DFT results

We ran ωB97M-V//ωB97X-D3(BJ) on gaseous MoO2Cl2(OH2) (name: aquadichlorodioxomolybdenum) (remark: not checked against measurements; unsure, as CCSD(T) disagrees) and found that its VDE of the anionic complex of weakly interacting fragments is 3.67 eV.

We ran r²SCAN-D4//ωB97X-D3(BJ) on gaseous Cu(nacnac)(OH2) (name: aqua(N,N'-dimethyl-2,4-pentanediiminato)copper) (remark: not checked against measurements; the ion is at best metastable) and found that its VDE of the anionic complex of weakly interacting fragments is 0.70 eV.

When gaseous Co(CF3)(CO)3 (name: tricarbonyl(trifluoromethyl)cobalt) is calculated with r²SCAN-D4//ωB97X-D3(BJ) (remark: not checked against measurements), the first VDE of the corresponding monoanion is 3.21 eV.

When gaseous Fe(CO)4(PMe3) (name: tetracarbonyl(trimethylphosphine)iron) is calculated with B2GP-PLYP-D3(BJ)//ωB97X-D3(BJ) (remark: not checked against measurements; spin-contaminated), the VDE of the anionic complex of weakly interacting fragments is 2.62 eV.

We ran ωB97M-V//ωB97X-D3(BJ) on gaseous AlMe2(iPr-amd) (name: (N,N'-diisopropylacetamidinato)dimethylaluminium) (remark: not checked against measurements; the ion is at best metastable) and found that its first VDE of the corresponding monoanion is 0.49 eV.

When gaseous Co(CO)(NO)(NCMe) (name: (acetonitrile)(carbonyl)(nitrosyl)cobalt) is calculated with r²SCAN-D4//ωB97X-D3(BJ) (remark: not checked against measurements), the VDE of the rearranged anion is 1.93 eV.